{"compound": "amorphous ZrO2 on amorphous SiO2", "system": "Zr atom (bonded to 7 O at 1.98 to 2.39 Å; 2.9 Å from the defect's centre; 0.9 Å into the amorphous ZrO2 from the interface) at an O vacancy (charge +1; spin moment 1 μB; 2.8 Å into the amorphous ZrO2 from the interface) in a stack", "method": "r2SCAN ΔSCF on HSE06 geometries", "remark": "atoms' shifts narrowly missed their lab check; one small model of the interface; the mean of any spin-split line; includes a wider rearrangement of the stack; atoms move off their sites", "Zr 3d core-level shift relative to the same atom in the defect-free structure [eV]": -0.89}
{"compound": "o-Hf0.5Zr0.5O2(100) on a-SiO2", "system": "Zr atom (bonded to 6 O at 2.04 to 2.26 Å; 2.3 Å from the defect's centre; 4.0 Å into the orthorhombic Hf0.5Zr0.5O2 from the interface) at an O vacancy (charge +2; 4.5 Å into the orthorhombic Hf0.5Zr0.5O2 from the interface) in a stack", "method": "r2SCAN ΔSCF on HSE06 geometries", "remark": "atoms' shifts narrowly missed their lab check; one small model of the interface; the alloy is an ordered stand-in", "Zr 3d core-level binding-energy shift relative to the mean line inside the defect-free orthorhombic Hf0.5Zr0.5O2 [eV]": 0.40}